Calculated properties

AgZn2GaS4, (100)-oriented film, film thickness ca. 11 Å, Miller indices {110} in the underlying tetragonal lattice, Se substitution at the outermost S positions
functional: PBEsol
ionisation energy: 5.73 eV

Bi2Te3, sheet
functional: BLYP
ionisation energy: 4.99 eV

YScCu2O4(11-20) slab (P-3m1), d_slab = 8.4 Å
functional: HISS
ionisation energy: 5.14 eV

PbSnSSe (Pm), two-dimensional structure, 2 monolayers
functional: GAM
remark: doubtful
ionisation energy: 4.82 eV

caesium borohydride(001) slab (F-43m), d_slab = 10.8 Å
functional: HSE06
ionisation energy: 7.29 eV

Ca2CdO3(10-10) slab (P-3m1), d_slab = 5.9 Å
functional: HSEsol
ionisation energy: 5.57 eV

Ba2TaN3(001) slab (C2/c), d_slab = 6.6 Å
functional: HSE06
ionisation energy: 3.94 eV

manganese gallate(110) slab (C2/m), d_slab = 5.7 Å
functional: HSE06
remark: not the ground state
ionisation energy: 5.83 eV